DFT results

## Au4 Ca5 Mg1 (space group P4/mmm), ε_[001] = -1.2%, uniaxial
SOGGA results
density of states within about 0.2 eV of the Fermi energy: 0.644 states/eV per atom
elastic strain energy: 0.459 meV/atom
tension-positive uniaxial stress: -0.486 GPa